First-principles data

Crystal	Functional	Remark	Bond dissociation energy at 0 K [eV]
reaction GeH3I(g) → GeH3(g) + I(g)	PBE0-D3(BJ)//ωB97X-D3(BJ)	not checked against measurements	2.86